First-principles data

[rev-vdW-DF2//r2SCAN+rVV10] clean silicon (001) 2×1 surface with SB steps of the rebonded type, reaction AsH2C(CH3)3(g) → AsHC(CH3)3* + H* (dissociative adsorption) at the two atoms of the upper terrace's last dimer (bare Si and bare Si), periodic surface cell, 4.73 nm² (remark: not checked against measurements; a bare dimer is flat rather than buckled in some state; other bonds change too; the steps were kept buckled, though a level form with spins is lower in some methods): adsorption energy before reaction, E(adsorbed) − E(separated) = -1.44 eV
[ωB97M-V//r2SCAN+rVV10] H:Si₀.₅Ge₀.₅(100)-2×1 (two H per dimer, one on each atom), reaction Si-H* + BCl3 → Si-BCl2* + HCl (ligand exchange on a hydrogen-ended surface), periodic surface cell, 1.22 nm² (remark: not checked against measurements; one random arrangement of the alloy): adsorption energy before reaction, E(adsorbed) − E(separated) = -0.35 eV, reaction energy ΔE, separated reactants → separated products = 0.55 eV, pre-desorption reaction energy, from separated reactants to adsorbed products = 0.34 eV, energy needed to release the adsorbed product into the gas phase = 0.20 eV
[ωB97M-V//r2SCAN+rVV10] GaAs(001)-β2(2×4), clean, reaction Zn(CH3)2(g) → ZnCH3* + CH3* (dissociative adsorption; ZnCH3 goes to the As atom and CH3 to the Ga atom) at a threefold atom at the trench's edge and the dimer atom that it bears (bare Ga and bare As), periodic surface cell, 2.55 nm² (remark: not checked against measurements): adsorption energy before reaction, E(adsorbed) − E(separated) = -0.48 eV, energy of reaction, from isolated reactants to product = -1.42 eV
[r2SCAN+rVV10] hydroxylated (101) surface of α-cristobalite SiO₂, 4.9 OH nm⁻², all single silanols, reaction O-HfCl3* + H → O-HfCl2* + HCl (ligand's removal by a hydrogen atom; following O-H* + HfCl4 → O-HfCl3* + HCl; the grafted Hf is bonded to one O and one OH of the surface), periodic surface cell, 1.63 nm² (remark: not checked against measurements): adsorption energy before reaction, E(adsorbed) − E(separated) = -0.01 eV, reaction energy ΔE, separated reactants → separated products = 0.84 eV, E_rxn at the most stable site found (separated products vs. separated reactants) = 0.78 eV, pre-desorption reaction energy, from separated reactants to adsorbed products = 0.29 eV, energy needed to release the adsorbed product into the gas phase = 0.55 eV
[HSE06-D3(BJ)//r2SCAN+rVV10] AlN(10-10), with one F on each top Al and one H on each top N, etch step *AlF + HF(g) → *AlF-F + H (on 1 N) (HF splitting its H-F bond), 0.93 nm² cell (remark: not checked against measurements): E_ads = E(surface + reactant) − E(surface) − E(reactant) = -0.48 eV, ΔE_rxn from isolated reactants to product = 0.22 eV
[r2SCAN+rVV10] OH-terminated α-Al₂O₃(0001) with a bridging-OH coverage of 15.3 per nm², reaction O-H* + AlEt3 → O-AlEt2* + C2H6 (first ligand exchange), periodic surface cell, 1.37 nm² (remark: not checked against measurements): adsorption energy before reaction, E(adsorbed) − E(separated) = -1.81 eV, reaction energy ΔE, separated reactants → separated products = -2.37 eV, E_rxn at the most stable site found (separated products vs. separated reactants) = -2.79 eV, pre-desorption reaction energy, from separated reactants to adsorbed products = -2.67 eV, energy needed to release the adsorbed product into the gas phase = 0.30 eV
[rev-vdW-DF2//r2SCAN+rVV10] clean Ge(001)-(2×1), reaction C2H4(g) → C2H4* (addition to dangling bonds; one C atom bonds to each site) at the two atoms of one dimer (bare Ge and bare Ge), periodic surface cell, 2.56 nm² (remark: not checked against measurements): adsorption energy before reaction, E(adsorbed) − E(separated) = -0.58 eV, energy of reaction, from isolated reactants to product = -1.03 eV
[r2SCAN+rVV10] hydroxylated HfO₂ (monoclinic) (-111), 2.3 terminal + 2.3 bridging OH/nm^2, reaction O-H* + SiMe3(OEt) → O-SiMe3* + EtOH (first ligand exchange), periodic surface cell, 1.31 nm² (remark: not checked against measurements): adsorption energy before reaction, E(adsorbed) − E(separated) = -1.28 eV, E_rxn at the most stable site found (separated products vs. separated reactants) = -0.53 eV